Task: estimate the DFT-HSE06 result for Sb substituting for As (next to 4 In) in In3GaPAs3 (space group P1) (1 in 12).
Answer: calculated largest spacing between adjacent energy levels near the Fermi level 0.485 eV and calculated energy gap between occupied and unoccupied states 0.485 eV